Computed values

## cubic MnPd₂Zn [Fm3̄m, #225]
PBEsol+DMFT results
largest lasting moment of a d shell in the paramagnet: 3.843 μB
largest instantaneous moment of a d shell: 3.926 μB

## Ba3FeSn2O9 [P-3m1]
PBEsol+DMFT results
largest lasting moment of a d shell in the paramagnet: 3.853 μB
largest instantaneous moment of a d shell: 4.001 μB